Computed values

Within r2SCAN+rVV10, C₁₂H₁₂CuN₈ (P-1) is found to have a site moments (Cu) of 0.59 μB.